interstitial O at the interface between SiO<sub>2</sub> and Si<sub>0.75</sub>Ge<sub>0.25</sub>(001) strained to the Si lattice, 0.8 Å deep in Si<sub>0.75</sub>Ge<sub>0.25</sub> from interface 2, bonded to 2 Si in the 0 charge state and to 2 Si in the -2 state by DFT-r2SCAN (remark: one site in one model; shallow levels aren't counted) -> stable charge across the gap of Si0.75Ge0.25 0.00 e